Simulation summary

| Compound | Symmetry | Case | Theory | Remark | Result |
|---|---|---|---|---|---|
| bare amorphous HfO2 | - | reaction HfCl4 → HfCl3* + Cl* at a full inhibitor layer of (dimethylamino)trimethylsilane (bound by SiMe3(NMe2) → SiC3H9* + C2H6N*; 0.8 per nm²), 1.19 nm² cell | HSE06-D3(BJ)//r2SCAN+rVV10 | not checked against measurements; one patch of a glass that a learned potential made | reaction energy (from the separated reactants to the adsorbed products) -3.71 eV |
| a-InZnO (In:Zn = 1:3) | - | In atom (with a share of the trapped electrons; neighbours O at 2.17, 2.22, 2.24 and 2.52 Å; nearest metal Zn at 2.82 Å; 1.39 Å from the defect) at an O vacancy (charge 0; the missing O was bonded to 2 In and 2 Zn; nearest metals In at 1.4 Å, Zn at 2.1 Å, In at 2.7 Å, Zn at 3.2 Å and Zn at 3.3 Å) | DFT (r2SCAN) | such values missed their lab check, which had only other elements; a learned potential made the glass; includes a lasting rearrangement of the glass | quadrupole coupling C_Q of ¹¹⁵In -244 MHz; field-gradient asymmetry η 0.51 |
| ordered Ga0.125Al0.875N | Cm | Co(Al), chemically ordered alloy, 2a site, 4 N neighbors, mean bond length 1.90 Å | DD-RSH-CAM | this method missed its lab check | highest stable charge 1 e; lowest stable charge -1 e |
| the gas-phase dissociative ionization e⁻ + WF5 → WF4 + F⁺ + 2 e⁻ | - | - | ωB97M-V//ωB97X-D3(BJ) | not checked against measurements | thermochemical threshold energy at 0 K 22.02 eV |
| S substituting for Ni at the (111) twin boundary in MnP-type NiSi | - | 0.88 solute atoms per nm² | PBEsol + Landauer transport | the same calculation in r2SCAN missed its lab check on pure metals' clean boundaries; may not be converged | specific resistance added to the clean boundary's -0.030 fΩ m²; specific resistance 1.44 fΩ m²; mean electron reflection probability 47.3 %; Landauer conductance per area 0.3274 ×10¹⁵ S/m² |
| clean GaAs (111)B substrate with the (2×2) surface structure | - | reaction Ga(CH3)3(g) → Ga(CH3)2* + CH3* (dissociative adsorption) at two atoms of one trimer (bare As and bare As), 1.66 nm² simulation cell | r2SCAN+rVV10 | other bonds change too | zero-point correction to the reaction energy (from the separated reactants to the product) 0.08 eV |
| Al(CH3)3Cl(ads) → Al(CH3)2Cl(ads) + CH3(ads) on Co(0001) | - | - | RPBE//rev-vdW-DF2 | a bond is so stretched that an adsorbate may be little more than its pieces; a reactant or product has no intact minimum; the top lies below the separated reactants or products | activation barrier from the adsorbed reactant -0.03 eV |
| InGaZnO4 (IGZO) | P2/m | (Li(Zn) + F(O)) complex, chemically ordered cations, lowest-energy relaxed structure in each charge state | hybrid DFT (HSE06) | not checked against measurements | relaxation volume (charge +1, Fermi level at the valence band top) 2.0 Å³; relaxation volume (charge +1, Fermi level at the conduction band bottom) 5.7 Å³ |